Compound & System & Theory & Remark & Energy cost of releasing the etch product from the surface into the gas phase [eV] \\
\hline
fluorinated wz-ZnO(10-10), 11.9 F nm⁻² & reaction Zn(tfac)2* → Zn vacancy + Zn(tfac)2(g) (tfac = trifluoroacetylacetonate) at a top Zn atom (originally bonded to 4 F and 1 O), surface unit cell of 1.34 nm² & RPBE//r²SCAN+rVV10 & not checked against measurements; the surface is metastable, as it has a lower form & -1.23 \\
α-AlF3(01-12) with one added AlF3 unit & reaction Al(C2H5)* + 2 F* → AlF2(C2H5)(g) at the added Al atom (originally bonded to 5 F), 1.92 nm² cell & r²SCAN+rVV10 & not checked against measurements & 3.42 \\
fluorinated monoclinic HfO2(-111), with 18.3 F per nm² & reaction Hf(TMEDA)* + 4 F* → Hf vacancy + HfF4(TMEDA)(g) (TMEDA = tetramethylethylenediamine) at a top Hf atom (originally bonded to already come out onto the surface, 6.3 Å from its site, and has 6 F), in a rebuilt form of the surface, 1.31 nm² cell & HSE06-D3(BJ)//r²SCAN+rVV10 & not checked against measurements; the surface has many rebuilt forms, and lower ones may exist; the surface is metastable, as it has a lower form & 3.45 \\
CuCl2(001) & reaction Cu(en)* + 2 Cl* → Cu vacancy + CuCl2(en)(g) (en = ethylenediamine) at a top Cu atom (originally bonded to 4 Cl), 1.67 nm² cell & RPBE//r²SCAN+rVV10 & not checked against measurements; a lower magnetic state may exist; its electronic state is in doubt & 0.39 \\
(100) HfF4 & reaction Hf(OCH3)* + 3 F* → Hf vacancy + HfF3(OCH3)(g) at a top Hf atom (originally bonded to 6 F), surface unit cell of 1.52 nm² & ωB97M-V//r²SCAN+rVV10 & not checked against measurements & 4.08 \\
fluorinated α-Al2O3(0001), with 10.2 F per nm² & reaction Al(C2H5)* + 2 F* → Al vacancy + AlF2(C2H5)(g) at a top Al atom (originally bonded to 3 F and 3 O), in a rebuilt form of the surface, 1.37 nm² cell & ωB97M-V//r²SCAN+rVV10 & not checked against measurements; a state may be metastable; the starting site has a lower form; the surface has many rebuilt forms, and lower ones may exist & 4.56 \\
(10-14) NiCl2 & reaction Ni(NMe2)* + Cl* → Ni vacancy + NiCl(NMe2)(g) at a top Ni atom (originally bonded to 5 Cl), surface unit cell of 1.44 nm² & HSE06-D3(BJ)//r²SCAN+rVV10 & not checked against measurements & 3.34 \\
(100) HfF4 & reaction Hf(OCH3)2* + 2 F* → Hf vacancy + HfF2(OCH3)2(g) at a top Hf atom (originally bonded to 6 F), surface unit cell of 1.52 nm² & ωB97M-V//r²SCAN+rVV10 & not checked against measurements; a state may be metastable & 4.29 \\
bare monoclinic ZrO2(-111) & reaction Zr(HCOO)4* + 4 H* (on O) → Zr vacancy holding 4 H + Zr(HCOO)4(g) at a top Zr atom (originally bonded to 6 O), 1.33 nm² cell & RPBE//r²SCAN+rVV10 & not checked against measurements; a state may be metastable & 1.81 \\
pristine bixbyite In2O3(111) surface & reaction In(OCH3)3* + 3 H* (on O) → In vacancy holding 3 H + In(OCH3)3(g) at a top In atom (originally bonded to 5 O), surface unit cell of 1.78 nm² & rev-vdW-DF2//r²SCAN+rVV10 & not checked against measurements; a state may be metastable & 4.19 \\
(10-14) MgCl2 & reaction Mg(HCOO)* + Cl* → Mg vacancy + MgCl(HCOO)(g) at a top Mg atom (originally bonded to 5 Cl), surface unit cell of 1.56 nm² & ωB97M-V//r²SCAN+rVV10 & not checked against measurements & 3.35 \\
(-111) face of β-ZrF4 & reaction Zr(NH3)* + 4 F* → Zr vacancy + ZrF4(NH3)(g) at a top Zr atom (originally bonded to 6 F), surface unit cell of 1.80 nm² & RPBE//r²SCAN+rVV10 & not checked against measurements; a state may be metastable & 0.44 \\
unmodified β-Ga2O3(010) surface & reaction Ga(acac)3* + 3 H* (on O) → Ga vacancy holding 3 H + Ga(acac)3(g) at a top Ga atom (originally bonded to 3 O), surface unit cell of 1.37 nm² & HSE06-D3(BJ)//r²SCAN+rVV10 & not checked against measurements; crowded by its periodic images; the surface is metastable, as it has a lower form & 4.37 \\
(0001) LaF3 & reaction La(NH3)* + 3 F* → La vacancy + LaF3(NH3)(g) at a top La atom (originally bonded to 9 F), surface unit cell of 1.33 nm² & r²SCAN+rVV10 & not checked against measurements & 6.29 \\
YF3(010) & reaction Y(NH3)2* + 3 F* → Y vacancy + YF3(NH3)2(g) at a top Y atom (originally bonded to 8 F), 1.66 nm² cell & r²SCAN+rVV10 & not checked against measurements; a state may be metastable & 4.67 \\